We ran r²SCAN on NiSi (Pnma) (MnP-type structure, axes b < a < c, in tension along [100], other stresses relaxed) (remark: this method missed its lab check; not well converged with the k-mesh, so an early peak may not be real) and found that its theoretical strength as a fraction of the modulus of elasticity E is 0.029.